Q: What does linear response in r2SCAN give for Er5As4Se (Immm, No. 71)?
A: The λep is 0.16.